First-principles data

K2TiWO6 (space group Fm-3m)
functional: r²SCAN+rVV10
volume: 11.8 A^3/atom

Li4Ca3Si4 (space group Immm, #71)
functional: isotropic Eliashberg theory in PBEsol
superconducting critical temperature T_c from the isotropic Eliashberg equations: 5.3 K